Simulation summary

| crystal | symmetry | system | theory | remark | result |
|---|---|---|---|---|---|
| ordered PbGeS₀.₅Te₁.₅ | R3m, rhombohedral | +3.6% (0001) biaxial strain | DFT-LDA | without LO-TO splitting | top optical phonon 189 cm⁻¹ |
| CaPdAuGa | R3m, rhombohedral | - | r²SCAN+SOC | - | volume 20.8 Å³ per atom |